Calculated properties

compound, case, theory, remark, ¹⁷O quadrupolar coupling constant C_Q [MHz]
amorphous InGaZnO4 of low density (4.75 g/cm³), "O atom (bonded to 1 Ga and 2 Zn; 3.13 Å from the defect) at interstitial H (charge -1; as H on metal; nearest metals Zn at 1.6 Å, Zn at 1.7 Å, Ga at 3.7 Å, In at 3.8 Å and Zn at 3.9 Å)", LAK on r2SCAN geometries, such values missed their lab check; a learned potential made the glass; usually not the lowest form at this charge; includes a lasting rearrangement of the glass, 4.64